Within DFT-r2SCAN, GdTa₃O₉ in P2₁/m (remark: the magnetic order is undecided) is found to have a magnetic moment of 0.00 μB per atom.
Within DFT-r2SCAN, Mg₆AgGa₃ in P2₁/m is found to have a volume per atom of 19.0 Å³ per atom.
GeAs₂O₇ in R3̄c was studied in r2SCAN+rVV10, where its mass density equals 4.15 g/cm³, its energy above the lowest-energy combination of other phases equals 19 meV/atom and its E_coh equals 4.45 eV per atom.
Within r2SCAN+rVV10, Cu₂NS₄ (0 1 0) in Pca2₁ is found to have an E_surf of 0.07 J/m².